PBEsol at r²SCAN's lattice predicts that a complex of a substitutional Ti impurity at the Hf site and a substitutional B impurity at the Si site (Ti(Hf)–B(Si)) in hafnon (hafnium silicate) (charge -1, C2v symmetry) has a mean distance from B to 4 O neighbours (for the defect's B) of 1.504 Å.